Computed values

LDA predicts that HfRh$_{2}$Cu [P4/mmm] has a bulk elastic modulus of 232 GPa.
In experiments on MoB2 (hexagonal, P6/mmm), the formation enthalpy is -96.2 kJ/mol (298 K). PBEsol predicts that MoB$_{2}$ [I4$_{1}$/amd] has a formation energy of -0.4 eV atom⁻¹.